Computed values

Formula & Space group & Case & Functional & Result \\
\hline
GeBi$_4$Te$_7$ & P-3m1, No. 164 & ε$_{biax}$ = +3% in the (0001) plane & GFN1-xTB (tight binding) & energy difference ΔE with respect to the unstrained lattice 7.799 meV/atom; half-trace of the in-plane stress tensor (compression negative) 1.412 GPa \\
LiTl$_2$InF$_6$ & Fm-3m, No. 225 & +1% uniaxial strain parallel to [001] & vdW-DF2 & energy difference ΔE with respect to the unstrained lattice 0.145 meV/atom; axial stress under uniaxial loading (tensile positive) 0.260 GPa \\
Ca$_3$AsSb & Pm-3m, No. 221 & +2.4% uniaxial strain parallel to [110] & PBE+D3(BJ) & energy difference ΔE with respect to the unstrained lattice 2.829 meV/atom; axial stress under uniaxial loading (tensile positive) 1.207 GPa \\
alpha-cristobalite SiO2 & P43212 & -1% uniaxial strain along [110] & PBE & energy difference ΔE with respect to the unstrained lattice 0.357 meV/atom; axial stress under uniaxial loading (tensile positive) -0.547 GPa \\
NbSiC$_2$ & P3m1, No. 156 & +2% uniaxial strain parallel to [11-20] & PET-OMAD-S (machine-learned potential) & energy difference ΔE with respect to the unstrained lattice 4.085 meV/atom; axial stress under uniaxial loading (tensile positive) 5.285 GPa \\
InGaAlAs$_3$ & P3m1, No. 156 & +0.75% uniaxial strain parallel to [11-20] & GFN1-xTB (tight binding) & energy difference ΔE with respect to the unstrained lattice 0.259 meV/atom; axial stress under uniaxial loading (tensile positive) 0.439 GPa \\
Li$_7$SbO$_6$ & R3, No. 146 & under +3.6% shear between [1-100] and [11-20] & RPBE & energy difference ΔE with respect to the unstrained lattice 2.010 meV/atom; shearing stress 1.639 GPa \\
MoSeTe & - & isolated sheet, in-plane ε$_{xx}$ = ε$_{yy}$ = +1% & SevenNet-0 (machine-learned potential) & energy difference ΔE with respect to the unstrained lattice 2.208 meV/atom; mean normal membrane stress (tension positive) 1.015 N/m \\
Ge2BiSb3Te8 & R3m & +0.75% biaxial strain in the (0001) plane & rev-vdW-DF2 & energy difference ΔE with respect to the unstrained lattice 0.714 meV/atom; half-trace of the in-plane stress tensor (compression negative) 0.503 GPa \\
ordered Ba$_{0.5}$Sr$_{0.5}$TiO$_3$ & P4/mmm, No. 123 & ε$_{biax}$ = +0.75% in the (001) plane & PET-OMat-S (machine-learned potential) & energy difference ΔE with respect to the unstrained lattice 1.408 meV/atom; half-trace of the in-plane stress tensor (compression negative) 2.334 GPa \\
ordered W$_{0.5}$Mo$_{0.5}$Te$_2$ & - & isolated sheet, +3% uniaxial strain along the shortest lattice vector & PET-OMat-S (machine-learned potential) & energy difference ΔE with respect to the unstrained lattice 7.244 meV/atom; σ$_{2D}$ (uniaxial, tensile positive) 2.054 N/m \\
Ti$_2$NbMoN$_4$ & P3m1, No. 156 & uniaxial strain ∥ [1-100]: +1%, transverse dimensions constant & SevenNet-l3i5 (machine-learned potential) & energy difference ΔE with respect to the unstrained lattice 1.483 meV/atom; axial stress under uniaxial loading (tensile positive) 4.471 GPa \\
ordered LiTa$_{0.5}$Nb$_{0.5}$O$_3$ & R-3, No. 148 & -3% uniaxial strain parallel to [11-20] & MACE-MPA-0 (machine-learned potential) & energy difference ΔE with respect to the unstrained lattice 6.926 meV/atom; axial stress under uniaxial loading (tensile positive) -6.682 GPa \\
GeSi$_2$O$_6$ & C222, No. 21 & ε$_{biax}$ = -2.4% in the (001) plane & CHGNet 0.3.0 (machine-learned potential) & energy difference ΔE with respect to the unstrained lattice 5.386 meV/atom; half-trace of the in-plane stress tensor (compression negative) -2.408 GPa \\
rutile (TiO$_2$) & - & uniaxial strain ∥ [100]: +2%, transverse dimensions constant & CHGNet 0.3.0 (machine-learned potential) & energy difference ΔE with respect to the unstrained lattice 3.505 meV/atom; axial stress under uniaxial loading (tensile positive) 5.223 GPa \\
CoNi3Si4 & Pm & +1.5% biaxial strain in the (010) plane & GFN1-xTB (tight binding) & energy difference ΔE with respect to the unstrained lattice 2.162 meV/atom; half-trace of the in-plane stress tensor (compression negative) 1.707 GPa \\